First-principles data

beta-Ga2O3 (C2/m), interstitial Pt, in the lowest form on its migration path / HSE (remark: not checked against measurements) / lowest eigenvalue of the elastic dipole tensor in charge state 0 (positive for lattice expansion) 15.5 eV / middle principal value of the elastic dipole tensor Pij at q = 0 (positive = expands the crystal) 21.1 eV / largest principal value of the elastic dipole tensor in charge state 0 (positive for lattice expansion) 27.1 eV
amorphous indium gallium zinc oxide with an atomic ratio of In:Ga:Zn = 3:1:1, In atom (with a share of the trapped electrons; neighbours O at 2.16, 2.22, 2.25, 2.32 and 2.33 Å; nearest metal In at 2.88 Å; 1.8 Å from the defect) at an O vacancy (charge 0; the missing O was bonded to 3 In; nearest metals In at 1.7 Å, In at 1.8 Å, In at 2.2 Å, In at 3.2 Å and Ga at 3.6 Å) / HSE06 on r2SCAN geometries (remark: such values missed their lab check, which had only other elements; a learned potential made the glass) / ¹¹⁵In C_Q 188 MHz / ηQ 0.77
P21/c Hf0.5Zr0.5O2 with 3.12% of the cations replaced by Mg, charge-balanced by O vacancies at 1.56% site concentration, film constrained in plane to the (001) net of the polar phase, biaxially strained by -1%, own lowest-energy orientation, alloy modeled by one Zr16Hf15MgO63 SQS / r²SCAN (remark: not checked against measurements) / tr(ε^S)/3 (static, relative) 18.1 / clamped static out-of-plane κ for the long axis along the film normal and the 2-fold axis in the film plane 15.5 / mean electronic dielectric constant 4.66 / smallest principal component of the clamped static dielectric tensor 15.1 / intermediate principal static dielectric constant at constant strain 19.3 / largest principal static εr at constant strain 19.8
cubic ceric oxide (#225), fluorite, sheared on the (111) plane in the [11-2] direction, all other stresses relaxed to zero / r²SCAN (remark: past the first instability in r2SCAN) / lowest Christoffel eigenvalue ρv² over all propagation directions at 21% shear strain 19.4 GPa / lowest Christoffel eigenvalue ρv² over all propagation directions at 24.5% shear strain 6.2 GPa / lowest Christoffel eigenvalue ρv² over all propagation directions at 28% shear strain -11.8 GPa
methylated amorphous SiO2 (a model of SiOCH), with 2.8 Si-CH3 and 1.4 OH per nm², reaction O-H* + Ru(EtCp)(NC4H4) → O-Ru(EtCp)* + pyrrole (Ru(EtCp)(NC4H4) = (ethylcyclopentadienyl)(pyrrolyl)ruthenium) at a full inhibitor layer of acetic acid (bound by AcOH + OH* → C2H3O2* + H2O; 0.7 per nm²), 1.45 nm² cell, gas at 10 Pa / transition-state theory on rev-vdW-DF2//r2SCAN+rVV10 (remark: not checked against measurements; one patch of a glass that a learned potential made; the slab may have a lower form; with estimated vibrations) / Arrhenius activation energy of the gaseous product's desorption step, 250 °C 0.84 eV / log10 of the first-order rate constant for desorption of the gaseous product in s⁻¹ at 250 °C 9.3
clean Mo(110) surface, full inhibitor layer of butanoic acid (bound by nPrCOOH → C4H7O* + O* + ½ H2), inhibitor coverage 3.9 nm⁻² (molecules), 1.54 nm² cell / optB88-vdW//r2SCAN+rVV10 (remark: r2SCAN+rVV10 missed its lab check on layers' densities and losses; the first product reacted further) / mean reaction energy per molecule -3.41 eV / reaction energy for reinstating the most weakly bound molecule in the layer -2.69 eV
F–Cl pair (neutral atoms, isolated), lowest state identified, atoms colliding head-on, vs. initial relative kinetic energy / scalar-relativistic Hartree-Fock (remark: not checked against measurements) / minimum approach distance at an energy of 1000 eV 0.3514 Å / minimum approach distance at an energy of 3000 eV 0.2156 Å
AlN(0001) with every outermost Al atom capped, 75% by NH2 and 25% by NH3, reaction Ru(cymene)(chd) → Ru(cymene)* + chd (Ru(cymene)(chd) = (1,3-cyclohexadiene)(p-cymene)ruthenium), 1.00 nm² surface unit cell, gas-phase pressure of 10 Pa / transition-state theory on optB88-vdW//r2SCAN+rVV10 (remark: r2SCAN+rVV10 missed its lab check on sticking probabilities; a lower path may exist; an upper limit; crowded by its periodic images; from a constrained structure, not a true saddle; the polar slab has an unscreened field; with estimated vibrations) / log10 of the net turnover frequency in s⁻¹ at 150 °C, neglecting competing reactions -21.8 / log10 of the net turnover frequency in s⁻¹ at 250 °C, neglecting competing reactions -18.1 / log10 of the net turnover frequency in s⁻¹ at 350 °C, neglecting competing reactions -15.5 / log10 of the net turnover frequency in s⁻¹ at 450 °C, neglecting competing reactions -13.6
H-terminated Si(111) (one H per surface Si atom), etch step (*Si)GeHF2 + HCl(g) → *SiH + GeHClF2(g) (HCl breaking the last Ge-Si back bond), 1.15 nm² surface cell / r2SCAN+rVV10 / ΔZPE‡ (relative to the adsorbed state) -0.08 eV / zero-point energy correction to the TS energy with respect to the isolated reactants -0.03 eV / zero-point contribution to the adsorption energy of the reactant 0.04 eV / ZPE(separated products) − ZPE(separated reactants) 0.05 eV
splitting of Si(OH)2F-OSi(OH)3 (model cluster for SiO2) at its Si–O bond by aqueous HF with two etchant molecules taking part, explicit solvation by 3 extra waters, 1 molar etchant in preassociated form, associative channel / ωB97M-V/C-PCM//B3LYP-D4 (remark: this method missed its lab check) / maximum Gibbs energy rise from the reactants or any minimum to a later transition state at 25 °C 49.7 kJ mol⁻¹ / common logarithm of the transition-state theory (TST) rate per bond per second with 1 molar pre-associated etchant at 25 °C 4.1
SiH2Cl2 adsorbed on bare Cu(111), coverage 1.14 per nm², intact / r2SCAN+rVV10 / net QTAIM charge of the adsorbate -0.22 e / adsorbate-induced work-function shift, Δφ 0.07 eV
CHNH2* dissociation into NH2* and CH* on the Co/Si-terminated CoSi2(110) surface / harmonic transition-state theory on r2SCAN+rVV10//rev-vdW-DF2 (remark: the same calculation in rev-vdW-DF2 missed its lab check on barriers) / log10(k1/s⁻¹), forward step, T = 200 °C 0.4 / log10(k1/s⁻¹), forward step, T = 300 °C 2.7 / log10(k1/s⁻¹), forward step, T = 400 °C 4.3 / common logarithm of the rate constant of the back reaction in s⁻¹ per site, at 300 °C and unit coverages -6.5
SiH3OC(CH3)(CHC(CH3)(O)) adsorbed on Ni/Si-terminated NiSi(111) / detailed balance with unit sticking on optB88-vdW//rev-vdW-DF2 (remark: the same calculation in rev-vdW-DF2 missed its lab check on binding energies; a lower, chelated state may have been missed) / log10 of the desorption rate constant in s⁻¹ at 200 °C -4.3 / log10 of the desorption rate constant in s⁻¹ at 300 °C -0.3 / log10 of the desorption rate constant in s⁻¹ at 400 °C 2.6
the reaction CH3C(CH3)O* → CH3CCH3* + O* on Si-terminated C49-TiSi2(021) (axes a < c < b) / harmonic transition-state theory on rev-vdW-DF2 (remark: this method missed its lab check on barriers) / common logarithm of the rate constant of the back reaction in s⁻¹ per site, at 300 °C and unit coverages 3.9 / common logarithm of the reaction probability per molecule striking the surface from the gas at 300 °C 0.0
the gas-phase reaction TaCl4(NHiPr) → TaHCl4 + HN=CMe2 / transition-state theory on PBE0-D3(BJ) (remark: not checked against measurements; the saddle lies below the separated products) / log10 k_uni (s⁻¹) in the high-pressure limit at 200 °C -4.5 / log10 k_uni (s⁻¹) in the high-pressure limit at 300 °C -1.4 / log10 k_uni (s⁻¹) in the high-pressure limit at 400 °C 0.8
amorphous indium gallium zinc oxide with an atomic ratio of In:Ga:Zn = 1:3:2, O atom (bonded to 1 In, 1 Ga and 1 Zn; 3.19 Å from the defect) at an O vacancy (charge 0; the missing O was bonded to 1 In and 2 Ga; nearest metals Ga at 1.5 Å, Ga at 1.6 Å, In at 2.7 Å, Zn at 3.3 Å and In at 3.5 Å) / LAK on r2SCAN geometries (remark: such values missed their lab check; a learned potential made the glass) / NQCC C_Q for ¹⁷O 5.07 MHz